Crystal	Symmetry	Theory	net spin moment [Bohr magnetons per atom]
Cd₅Hg₃Zr	Fmm2	r2SCAN+rVV10	0.00
kyawthuite (BiO₄Sb)	C2/c	r2SCAN+D4	0.00
BaGaPt	P2₁3	r2SCAN	0.00
YH3	Fm-3m	r2SCAN	0.00
CdCuTaTi₂	I4mm	r2SCAN	0.00
AlF₆Li₂Na	R3̄	r2SCAN+rVV10	0.00
I₃P	P6₃cm	rev-vdW-DF2	0.00
half-Heusler PtSnZr	-	r2SCAN	0.00